monoclinic hafnium oxide, (Al_Hf–S_O) defect complex, charge +3, on the O site with 3 Hf at 2.04 to 2.14 Å
functional: r2SCAN meta-GGA
atoms-in-molecules (AIM) charge of one oxygen atom 3.2 Å from the defect's center: -1.30 e
atoms-in-molecules (AIM) charge of one oxygen atom 3.3 Å from the defect's center: -1.30 e
atoms-in-molecules (AIM) charge of one oxygen atom 3.4 Å from the defect's center: -1.30 e
atoms-in-molecules (AIM) charge of one oxygen atom 3.5 Å from the defect's center: -1.42 e
atoms-in-molecules (AIM) charge of one hafnium atom 3.6 Å from the defect's center: 2.68 e
2-atom average QTAIM charge for the lower-valued of 2 kinds of Hf site 3.7 Å from the defect centre: 2.63 e